With PBEsol, we obtain for MnHgS₂ (manganese mercury sulfide) in Pmc2₁, #26 (remark: not the ground state) a lowest optical phonon at the zone centre (negative if imaginary) of 23.34 cm⁻¹.
With SevenNet-0 (machine-learned potential), we obtain for Mg₂Sc₆BO in Fm3̄m, #225 a lowest optical phonon at the zone centre (negative if imaginary) of 90.36 cm⁻¹.
Calculations on Ba2Ag in I4/mmm with MACE-MPA-0 (machine-learned potential) yield a lowest optical phonon at the zone centre (negative if imaginary) of 45.28 cm⁻¹.
Calculations on MgZrRu4 in F-43m with PBEsol yield a lowest optical phonon at the zone centre (negative if imaginary) of 81.37 cm⁻¹.